{"compound": "amorphous ternary oxide containing gallium and zinc in a mole ratio of 1 to 2", "system": "O atom (bonded to 3 Ga at 1.84 to 2.03 Å), defect-free, quenched sample 4", "method": "HSE06 on r²SCAN geometries", "remark": "such values missed their lab check; a learned potential made the glass", "¹⁷O C_Q [MHz]": 5.02}
{"compound": "amorphous multicomponent oxide with In, Ga and Zn cations in a mole ratio of 2:1:2", "system": "O atom (neighbours Ga at 1.86 Å (which has 4 O), Zn at 2.00 Å (4 O), In at 2.19 Å (5 O), In at 2.57 Å (4 O); 2.23 Å from the defect) at an O vacancy (charge 0; the missing O was bonded to 2 In and 1 Ga; nearest metals In at 1.5 Å, In at 2.0 Å, Ga at 2.1 Å, Ga at 3.2 Å and Zn at 3.4 Å)", "method": "r²SCAN", "remark": "such values missed their lab check; a learned potential made the glass; the sign means little, as η is near 1", "¹⁷O C_Q [MHz]": 3.39, "quadrupole asymmetry parameter η": 0.88}
{"compound": "amorphous In-Ga-Zn oxide (In:Ga:Zn = 3:1:1)", "system": "O atom (bonded to 3 In; 2.77 Å from the defect) at an O vacancy holding one H (charge +1; as H on metal; the missing O was bonded to 1 In and 2 Ga; nearest metals Ga at 1.9 Å, Ga at 2.2 Å, In at 2.8 Å, In at 3.4 Å and In at 3.5 Å)", "method": "r²SCAN", "remark": "such values missed their lab check; a learned potential made the glass", "¹⁷O C_Q [MHz]": 5.12, "quadrupole asymmetry parameter η": 0.38}
{"compound": "amorphous In-Ga oxide (In:Ga = 1:5)", "system": "O atom (bonded to 1 In and 2 Ga; 2.68 Å from the defect) at an O vacancy (charge +2; the missing O was bonded to 3 Ga; nearest metals Ga at 2.1 Å, Ga at 2.3 Å, Ga at 2.7 Å, Ga at 2.7 Å and Ga at 3.8 Å)", "method": "LAK on r²SCAN geometries", "remark": "such values missed their lab check; a learned potential made the glass", "¹⁷O C_Q [MHz]": 4.23}
{"compound": "amorphous multicomponent oxide with In, Ga and Zn cations in a mole ratio of 1:3:2", "system": "O atom (bonded to 1 In, 1 Ga and 1 Zn; 3.81 Å from the defect) at an O vacancy (charge 0; the missing O was bonded to 2 Ga and 1 Zn; nearest metals Ga at 1.5 Å, Ga at 1.5 Å, Zn at 2.0 Å, Ga at 2.9 Å and Zn at 3.5 Å)", "method": "r²SCAN", "remark": "such values missed their lab check; a learned potential made the glass", "¹⁷O C_Q [MHz]": 4.88, "quadrupole asymmetry parameter η": 0.33}
{"compound": "amorphous In-Ga-Zn oxide (In:Ga:Zn = 2:1:1)", "system": "O atom (bonded to 2 In, 1 Ga and 1 Zn; 3.03 Å from the defect) at an O vacancy holding two H (charge +2; as one H on metal and a hydroxyl; the missing O was bonded to 1 In, 2 Ga and 1 Zn; nearest metals Ga at 1.7 Å, Zn at 2.0 Å, In at 2.2 Å, Ga at 2.9 Å and In at 3.8 Å)", "method": "LAK on r²SCAN geometries", "remark": "such values missed their lab check; a learned potential made the glass; the sign means little, as η is near 1", "¹⁷O C_Q [MHz]": -2.05}
{"compound": "amorphous multicomponent oxide with In, Ga and Zn cations in a mole ratio of 2:1:3", "system": "O atom (bonded to 1 In, 1 Ga and 1 Zn; 3.96 Å from the defect) at interstitial H (charge +1; as a hydroxyl; nearest metals Zn at 2.4 Å, Zn at 2.5 Å, Zn at 2.6 Å, Ga at 2.9 Å and Zn at 3.2 Å)", "method": "HSE06 on r²SCAN geometries", "remark": "such values missed their lab check; a learned potential made the glass; includes a lasting rearrangement of the glass", "¹⁷O C_Q [MHz]": 6.19}
{"compound": "amorphous ternary oxide containing indium and zinc in a mole ratio of 1 to 2", "system": "O atom (bonded to 2 In and 2 Zn; 3.64 Å from the defect) at interstitial H (charge -1; as a hydroxyl; nearest metals Zn at 2.3 Å, Zn at 2.4 Å, In at 2.8 Å, Zn at 3.0 Å and In at 3.0 Å)", "method": "LAK on r²SCAN geometries", "remark": "such values missed their lab check; a learned potential made the glass; it may ionize in a larger cell; metals trap two of the electrons, and in HSE06 such forms are almost never as stable as charge +1; the sign means little, as η is near 1", "¹⁷O C_Q [MHz]": -1.86}
{"compound": "amorphous In-Ga oxide (In:Ga = 3:1)", "system": "O atom (bonded to 2 In and 2 Ga; 2.44 Å from the defect) at an O vacancy holding two H (charge 0; as two H on metals; the missing O was bonded to 3 In and 1 Ga; nearest metals In at 2.1 Å, Ga at 2.2 Å, In at 2.3 Å, In at 2.4 Å and In at 3.3 Å)", "method": "r²SCAN", "remark": "such values missed their lab check; a learned potential made the glass", "¹⁷O C_Q [MHz]": 3.32, "quadrupole asymmetry parameter η": 0.59}
{"compound": "amorphous multicomponent oxide with In, Ga and Zn cations in a mole ratio of 2:3:1", "system": "O atom (bonded to 1 In, 1 Ga and 1 Zn; 3.11 Å from the defect) at an O vacancy holding one H (charge +1; as H on metal; the missing O was bonded to 2 In, 1 Ga and 1 Zn; nearest metals Ga at 2.1 Å, In at 2.2 Å, Zn at 2.3 Å, In at 2.9 Å and Ga at 3.5 Å)", "method": "LAK on r²SCAN geometries", "remark": "such values missed their lab check; a learned potential made the glass", "¹⁷O C_Q [MHz]": 4.34}
{"compound": "amorphous ternary oxide containing indium and zinc in a mole ratio of 2 to 1", "system": "O atom (bonded to 3 In; 3.63 Å from the defect) at an O vacancy (charge +2; the missing O was bonded to 3 In; nearest metals In at 2.0 Å, In at 2.5 Å, In at 3.4 Å, In at 3.5 Å and In at 3.7 Å)", "method": "r²SCAN", "remark": "such values missed their lab check; a learned potential made the glass", "¹⁷O C_Q [MHz]": 4.97, "quadrupole asymmetry parameter η": 0.41}
{"compound": "amorphous multicomponent oxide with In, Ga and Zn cations in a mole ratio of 10:1:1", "system": "O atom (neighbours Ga at 1.88 Å (which has 3 O), In at 2.10 Å (5 O), In at 2.14 Å (5 O); 2.59 Å from the defect) at an O vacancy with one H 2.7 Å away (charge -1; as H on metal; the missing O was bonded to 3 In; the metals nearest to the vacant site are Ga at 1.6 Å, In at 2.1 Å, In at 2.1 Å, In at 2.2 Å and In at 3.9 Å)", "method": "HSE06 on r²SCAN geometries", "remark": "such values missed their lab check; a learned potential made the glass; it may ionize in a larger cell; metals trap two of the electrons, and in HSE06 such forms are almost never as stable as charge +1", "¹⁷O C_Q [MHz]": 4.89, "quadrupole asymmetry parameter η": 0.80}